First-principles data

We ran r2SCAN+rVV10 on C14H12Br2N2Pb (C2/c) and found that its mean Bader basin volume (N) is 14.7 Å³, its mean Bader basin volume (H) is 6.7 Å³, its mean Bader basin volume (Pb) is 25.1 Å³, its mean Bader basin volume (C) is 9.9 Å³ and its mean Bader basin volume (Br) is 42.1 Å³.

We ran r2SCAN+rVV10 on K3Bi2NpTe6 (C2/m) and found that its mean Bader basin volume (K) is 22.6 Å³, its mean Bader basin volume (Bi) is 26.6 Å³, its mean Bader basin volume (Np) is 24.3 Å³ and its mean Bader basin volume (Te) is 48.9 Å³.